formula  system  method  remark  change from r2SCAN in the barrier to migrate 10 Å from the lowest site [eV]
Ag atom inserted into amorphous Si₄O₅N₂  charge +1, mean over cells  RPA on r²SCAN's orbitals  not checked against measurements; a learned potential made the glass; from 1 of 2 cells  -0.02